[PBEsol] tetragonal La2Pd4Al3Si (P-4m2, No. 115), biaxially strained by +0.8% in the (100) plane: theoretical band gap = 0.00 eV